First-principles data

A gain peak (mostly the umbrella of CH3 bonded to Si) in the infrared difference spectrum (after less before, reacting groups only, field normal to the surface, 20 cm-1 line width) of the step Hf-O-H* + SiMe3(NMe2) → Hf-O-SiMe3* + HNMe2 (earlier: HfCl4 binds at O-H and loses Cl as HCl, then H2O replaces the grafted group's Cl with OH, releasing HCl (three times)) on α-cristobalite SiO2(101) slab bearing 4.9 single silanols (≡Si-OH) per square nanometer of surface (A_cell = 1.6 nm²) was studied in r2SCAN+rVV10 (remark: not checked against measurements; the product may have lower forms), where its IR band strength gained per cell, quoted for a single line with the same peak height equals 45 km/mol.
Within r2SCAN+rVV10, a gain peak (mostly the umbrella of CH3 bonded to Si) in the infrared difference spectrum (after less before, reacting groups only, field normal to the surface, 20 cm-1 line width) of the step SiHMe3 → SiMe3* + H* on clean (0001) surface of ruthenium (A_cell = 1.0 nm²) (remark: not checked against measurements; the product may have lower forms) is found to have an IR band strength gained per cell, quoted for a single line with the same peak height of 1.7 km/mol.
Within r2SCAN+rVV10, a gain peak (mostly the Si-H stretch of SiH bonded to three Si) in the infrared difference spectrum (after less before, reacting groups only, field normal to the surface, 20 cm-1 line width) of the step N-H* + Hf(NEtMe)4 → N-Hf(NEtMe)3* + HNEtMe on Si(100)-(2×1) surface made up of H–Si–Si–NH2 dimers with all NH2 groups on one side of the row (A_cell = 1.2 nm²) (remark: not checked against measurements; the product may have lower forms) is found to have an IR band strength gained per cell, quoted for a single line with the same peak height of 7.4 km/mol.